Formula & Theory & Remark & log10 of the forward rate constant in s⁻¹ at 200 °C & log10 of the forward rate constant in s⁻¹ at 300 °C & log10 of the forward rate constant in s⁻¹ at 400 °C & log10 of the backward rate constant in site⁻¹ s⁻¹ at 300 °C and unit coverages \\
\hline
AlHF(ads) → AlH(ads) + F(ads) on Al-terminated Al$_{3}$Ta(110) & harmonic transition-state theory on rev-vdW-DF2 & this method missed its lab check on barriers & 6.9 & 8.0 & 8.9 & 13.1 \\
SiH$_{2}$CH$_{3}$(ads) → SiHCH$_{3}$(ads) + H(ads) on Ni-terminated δ-Ni$_{2}$Si(100) (axes b < a < c) & harmonic transition-state theory on rev-vdW-DF2 & this method missed its lab check on barriers & 9.8 & 10.5 & 11.0 & 13.1 \\